surface-hydroxylated α-Al$_{2}$O$_{3}$(0001) with bridge-bonded OH at an areal density of 15.3 nm⁻², band of the torsion of OH bonded to Mo (mixed with the bend of OH bonded to two Al; antisymmetric Al-O stretch of OH bonded to two Al; one mode per cell) at the reacting site after the step O-MoF5* + H2O → O-MoF4(OH)* + HF (earlier: MoF6 binds at O-H and loses F as HF), 1.4 nm² cell
functional: rev-vdW-DF2
remark: not checked against measurements; the product may have lower forms; less sure, as it couples to atoms that were held
integrated IR absorption intensity per cell, polarised along the surface normal: 2.1 km/mol

amorphous In-Zn oxide (In:Zn = 1:1), In atom (bonded to 4 O; 3.92 Å from the defect) at an O vacancy holding one H (charge +1; as H on metal; the missing O was bonded to 3 In; nearest metals In at 1.9 Å, In at 2.3 Å, In at 2.6 Å, Zn at 3.3 Å and Zn at 3.3 Å)
functional: LAK on r2SCAN geometries
remark: such values missed their lab check, which had only other elements; a learned potential made the glass; includes a lasting rearrangement of the glass
¹¹⁵In nuclear quadrupole coupling constant (C_Q): 358 MHz

PtAl (space group P2$_{1}$3), freestanding 0.73-nm-thick (100)-oriented thin film, 6 atomic layers, both faces Al/Pt-terminated and cut 0.92 Å above the next Al/Pt layer, with 4.2 F atoms/nm² adsorbed in an ordered layer on the top face, 300 K, current along the less conductive in-plane <100> axis
functional: RPBE on rescaled r2SCAN geometries
remark: not checked against measurements
ballistic Landauer conductance per unit width at μ − E$_{F}$ = -0.2 eV: 3.51 G₀/nm
ballistic Landauer conductance per unit width at μ − E$_{F}$ = -0.1 eV: 3.28 G₀/nm
ballistic Landauer conductance per unit width at μ − E$_{F}$ = +0.1 eV: 3.98 G₀/nm
ballistic Landauer conductance per unit width at μ − E$_{F}$ = +0.2 eV: 4.60 G₀/nm

monoclinic gallium oxide, Li-for-Ga substitution, charge -1, spin 1/2, on the Ga site with 4 O at a mean 1.84 Å, about Cs symmetry, nucleus: Li with 4 O at 1.83 to 2.03 Å, part of the defect, 2.03 Å from the atom with the most spin
functional: HSE
a$_{iso}$(⁷Li): -2.62 MHz
⁷Li dipolar hyperfine coupling T (A∥ = a$_{iso}$ + 2T): 2.97 MHz
⁷Li quadrupolar coupling constant C$_{Q}$: -0.17 MHz
atomic spin population (Voronoi partitioning): -0.001 electrons
net p-electron spin within the atom's projector augmented-wave sphere: -0.001 electrons

HZO (space group Pc), La-W pair ($\mathrm{La_{Zr}}$–$\mathrm{W_{Hf}}$), polar orthorhombic phase, Hf and Zr in alternate (001) planes, charge -1, spin 1, about C1 symmetry, nucleus: W with 7 O at 1.93 to 2.26 Å, part of the defect and with the most spin
functional: DD-PBE0 on HSE06 geometries
remark: transition-metal guests' couplings missed their lab check; the orbital term is left out, and may be large; the isotropic part lacks core polarization
dipolar hyperfine constant T(¹⁸³W) (A∥ = A$_{iso}$ + 2T): 9.43 MHz

orthorhombic antipolar ZrO$_{2}$ (space group No. 61, Pbca) containing barium on 3.12% and niobium on 6.25% of its cation sites, stress-free, one quasi-random Zr29Nb2BaO64 cell
functional: HSE06 on r2SCAN+rVV10 geometries
remark: not checked against measurements
computed band-gap energy (counting any defect levels): 4.30 eV

lone Zr adatom on stepped Cu(111) at the B step (triangular microfacet)
functional: transition-state theory on RPBE with r2SCAN+rVV10's prefactor
remark: the same calculation in r2SCAN+rVV10 missed its lab check on barriers; the adatom is metastable, as it's lower once it enters or rearranges the surface; the prefactor is assumed, and may be tenfold off; only a scale, as the barrier is under 3 kT
single-path rate of adatom descent at the step via atomic exchange at 25 °C: 7.3e+11 s⁻¹
single-path rate of adatom descent at the step via atomic exchange at 100 °C: 8.8e+11 s⁻¹
single-path rate of adatom descent at the step via atomic exchange at 250 °C: 1.1e+12 s⁻¹
single-path rate of adatom descent at the step via atomic exchange at 400 °C: 1.2e+12 s⁻¹

amorphous HfO$_{2}$ with a surface fluorine density of 6.7 nm⁻², surface Hf atom (bonded to 3 O and 4 F, and to N of the adsorbate; 2.6 Å below the adsorbate-free surface's top heavy atom) beside intact adsorbed Hf(NMe2)4, coverage 0.84 per nm²
functional: r2SCAN ΔSCF on r2SCAN+rVV10 geometries
remark: its lab check passed, but had no case like this; one small patch, and a learned potential made the glass; the surface is metastable, as it has a lower form; its calibration, in a metal, may not carry over; less sure for a transition metal in a compound
Hf 4f7/2 core-level binding energy (CLBE, from the surface's pre-adsorption vacuum level, aligned to one measured peak): 22.49 eV

carbon (space group Fd$\bar{3}$m), Be-Si pair ($\mathrm{Be_{C}}$–$\mathrm{Si_{C}}$), in its lowest form at each charge
functional: DD-r2SCAN
relaxation volume of the defect with charge -1, electron chemical potential at the VBM: 11.4 Å³
defect relaxation volume in charge state -1 at E$_{F}$ = E$_{CBM}$: 10.5 Å³
strain derivative of the defect formation energy, dE_f/dε, for biaxial tension in the (001) plane, q = -1, E$_{F}$ at the VBM: -594 meV/%
strain derivative of the defect formation energy for uniaxial stress along [110] (tensile strain positive), charge state -1, E$_{F}$ at the VBM, minimum over defect orientations: -363 meV/%
max. dE_f/dε over orientations (uniaxial stress ∥ [110], tensile ε > 0, q = -1, E$_{F}$ = E$_{VBM}$): -225 meV/%

amorphous InGaZnO_x (In/Ga/Zn molar ratio 3/2/1), In atom (bonded to 5 O; to 6 O without the defect; 2.24 Å from the defect) at an O vacancy (charge +2; the missing O was bonded to 4 In; nearest metals In at 2.2 Å, In at 2.4 Å, In at 2.5 Å, In at 2.5 Å and In at 3.0 Å)
functional: r²SCAN
remark: such values missed their lab check, which had only other elements; a learned potential made the glass
¹¹⁵In nuclear quadrupole coupling constant (C_Q): 257 MHz
asymmetry parameter of the nuclear quadrupole interaction: 0.61

bare monoclinic ZrO2(-111), ordered monolayer of the thiol C6H5F9S (R-SH → RS* + H*, R = 1H,1H,2H,2H-perfluorohexyl, H* on a surface anion), 3.38 molecules per nm², 3 per cell
functional: rev-vdW-DF2
remark: protons moved, so the layer isn't quite the equation's product
number of gauche defects in the chains: 0 per cell
average number of molecule–surface bonds: 1.67 per molecule
average S(molecule)–Zr(surface) bond distance: 2.82 Å

cubic gallium arsenide, Sn-vacancy pair ($\mathrm{Sn_{Ga}}$–$\mathrm{V_{Ga}}$), charge -1, spin 1/2, about C1 symmetry, nucleus: Sn with 4 As at 2.58 to 2.61 Å, part of the defect, 4.6 Å from the atom with the most spin
functional: DD-PBE0 on HSE06 geometries
remark: probably depends on the cell's size; sensitive to the k-mesh
atomic spin population (Voronoi partitioning): 0.001 electrons